Formula; Space group; Method; Result; measured
Re3Tc; P63/mmc; r2SCAN; "mass density 18.70 g cm⁻³; energy relative to the most stable decomposition products 3 meV atom⁻¹; E_coh 7.22 eV per atom; D(E_F) 0.78 per eV per atom"; -
Sc2O; I41/amd; r2SCAN; "mass density 3.77 g cm⁻³; D(E_F) 0.52 per eV per atom"; -
ThY; P4/mmm; PBEsol; "mass density 8.72 g cm⁻³; D(E_F) 1.26 per eV per atom"; -
ZrScN; R3m; r2SCAN; "mass density 5.16 g cm⁻³; energy relative to the most stable decomposition products 95 meV atom⁻¹; E_coh 6.20 eV per atom; D(E_F) 0.44 per eV per atom"; -
PbLa; Pmmm; r2SCAN; "mass density 9.04 g cm⁻³; energy relative to the most stable decomposition products 59 meV atom⁻¹; E_coh 4.11 eV per atom; D(E_F) 0.56 per eV per atom"; -
aluminum orthotantalate; P3₁21; r2SCAN+rVV10; "mass density 4.53 g cm⁻³; energy relative to the most stable decomposition products 207 meV atom⁻¹; E_coh 6.97 eV per atom"; AlTaO4 (alumotantite, Pbcn): density 7.47 g/cm³
Ni₂YP₂; I4/mmm; r2SCAN; "mass density 6.40 g cm⁻³; energy relative to the most stable decomposition products -9 meV atom⁻¹; E_coh 5.13 eV per atom; D(E_F) 0.30 per eV per atom"; -
Rb₃H₃O; P2/m; r2SCAN+rVV10; "mass density 3.07 g cm⁻³; energy relative to the most stable decomposition products 18 meV atom⁻¹; E_coh 2.53 eV per atom"; -
HgNa₂O₂; I4/mmm; r2SCAN; "mass density 6.06 g cm⁻³; energy relative to the most stable decomposition products -143 meV atom⁻¹; E_coh 2.87 eV per atom"; -
sodium hexafluorophosphate; P312; r2SCAN; "mass density 2.82 g cm⁻³; E_coh 4.17 eV per atom"; NaPF6 (Fm-3m): density 2.369 g/cm³ (298 K)
SnBaGeH; P4/nmm; r2SCAN+rVV10; "mass density 5.74 g cm⁻³; energy relative to the most stable decomposition products 48 meV atom⁻¹; E_coh 3.49 eV per atom; D(E_F) 0.18 per eV per atom"; -
TlCsSe; P3m1; r2SCAN+rVV10; "mass density 5.87 g cm⁻³; energy relative to the most stable decomposition products 68 meV atom⁻¹; E_coh 2.82 eV per atom"; -
alpha-lithamide; I4̄; r2SCAN+rVV10; "mass density 1.24 g cm⁻³; energy relative to the most stable decomposition products -80 meV atom⁻¹; E_coh 3.36 eV per atom"; density 1.178 g/cm³ (tetragonal)
RuTiH; P4/mmm; r2SCAN; "mass density 7.85 g cm⁻³; E_coh 4.88 eV per atom; D(E_F) 0.491 per eV per atom"; -
AlIr₂Mg; Fm3̄m; r2SCAN; "mass density 13.02 g cm⁻³; energy relative to the most stable decomposition products 6 meV atom⁻¹; E_coh 5.65 eV per atom; D(E_F) 0.23 per eV per atom"; -
Ca₃NaSbTe₅; Cm; r2SCAN; "mass density 4.64 g cm⁻³; energy relative to the most stable decomposition products 27 meV atom⁻¹; E_coh 3.47 eV per atom"; -
BiHgNa; P6₃mc; r2SCAN; "mass density 8.49 g cm⁻³; energy relative to the most stable decomposition products 7 meV atom⁻¹; E_coh 1.55 eV per atom; D(E_F) 0.08 per eV per atom"; -
LuBN; Cmcm; PBE; "mass density 10.01 g cm⁻³; energy relative to the most stable decomposition products 62 meV atom⁻¹; E_coh 6.46 eV per atom; D(E_F) 0.21 per eV per atom"; -
moly disulfide; C2/m; r2SCAN+rVV10; "mass density 4.91 g cm⁻³; energy relative to the most stable decomposition products 181 meV atom⁻¹; E_coh 4.86 eV per atom; D(E_F) 0.35 per eV per atom"; "MoS2 (P63/mmc): cohesive energy 5.13 eV per atom (heats of formation); MoS2 (molybdenite, P63/mmc): density 5.06 g/cm³"
Ti₃Nd₄O₁₂; R3̄; r2SCAN; "mass density 6.69 g cm⁻³; energy relative to the most stable decomposition products 15 meV atom⁻¹"; -
ZnP₃S₃; P1̄; r2SCAN+rVV10; "mass density 2.79 g cm⁻³; energy relative to the most stable decomposition products 33 meV atom⁻¹; E_coh 3.43 eV per atom"; -
ScYK₂O₄; P2/m; r2SCAN; "mass density 3.86 g cm⁻³; energy relative to the most stable decomposition products 23 meV atom⁻¹; E_coh 5.65 eV per atom"; -
CaSr₂Sb₂; P3̄m1; r2SCAN; "mass density 4.13 g cm⁻³; energy relative to the most stable decomposition products 73 meV atom⁻¹; E_coh 3.34 eV per atom"; -
TaO₅As; Pnma; PBEsol; mass density 5.66 g cm⁻³; -